DFT results

amorphous Al63La37 oxide
functional: r2SCAN+rVV10
remark: a learned potential made the glass
density: 4.615 g/cm³
Young's modulus: 104 GPa
mean coordination of the cations: 5.38
mean bond length: 2.152 Å
formation energy: -3.46 eV/atom

amorphous zirconium barium oxide (Zr0.56Ba0.44O1.56)
functional: DFT-r2SCAN
remark: a learned potential made the glass
static dielectric constant: 18.7

amorphous tantalum niobium germanium oxide (Ta0.52Nb0.41Ge0.07O2.465)
functional: r2SCAN+rVV10
remark: a learned potential made the glass
density: 5.741 g/cm³
Young's modulus: 76.7 GPa
mean coordination of the cations: 5.45
mean bond length: 1.942 Å
formation energy: -2.85 eV/atom

amorphous silicon aluminum oxide (Si0.57Al0.43O1.785)
functional: DFT-r2SCAN
remark: a learned potential made the glass
computed gap with tail states: 4.67 eV